DFT results

NiHfTi₁₂O₂₈ (space group C2/m) was studied in r2SCAN+U, where its formation energy per atom equals -3.1 eV/atom. Within DFT (r2SCAN), Ca₂Zr₃Ge₄ (space group Pnma) is found to have a formation energy per atom of -0.8 eV/atom. Within DFT (r2SCAN), Ti₃S₄ (space group P6₃/m) is found to have a formation energy per atom of -1.7 eV/atom. SrIrZn (space group Cmcm) was studied in DFT (r2SCAN), where its formation energy per atom equals -0.3 eV/atom. Within r2SCAN+rVV10, wurtzite InP (space group P63mc) is found to have a formation energy per atom of -0.3 eV/atom. In experiments on InP (F-43m), the formation enthalpy is -88.7 kJ/mol (298 K). ZnAl (space group R-3m) was studied in DFT (r2SCAN), where its formation energy per atom equals 0.0 eV/atom. Ta₁₉O₂₀ (space group Cmmm) was studied in DFT (r2SCAN), where its formation energy per atom equals -2.2 eV/atom. K7NaSn8O12 (space group R32) was studied in hybrid DFT (HSE06), where its formation energy per atom equals -1.4 eV/atom. Within r2SCANh, TlBi₇Sc₈(BO₃)₁₆ (space group R3̄) is found to have a formation energy per atom of -2.6 eV/atom. Cu₂FeS₃ (space group Cc) was studied in DFT (r2SCAN), where its formation energy per atom equals -0.4 eV/atom. Within r2SCAN+rVV10, SrLa2Y5NiBi6S2 (space group P63mc) is found to have a formation energy per atom of -1.4 eV/atom. Ba₂In₂O₅ (space group I4₁22) was studied in DFT (r2SCAN), where its formation energy per atom equals -2.3 eV/atom.